DFT results

Crystal & Case & Method & Remark & Shortest adsorbate–surface H–Zr distance (H of the adsorbate, Zr of the surface) [Å] & z-position of the precursor Hf relative to the top heavy atom of the undisturbed layer [Å] & Bader net charge of the adsorbate [e] \\
\hline
hydroxylated m-ZrO2(-111) slab carrying 4.5 bridging OH per nm² & tetrakis(dimethylamido)hafnium adsorbed on a full inhibitor layer of aniline (bound by aniline + OH* → C6H6N* + H2O; 2.3 per nm²), 1.33 nm² supercell & r2SCAN+rVV10 & it binds more strongly between the inhibitors & 2.49 & 1.7 & 0.02 \\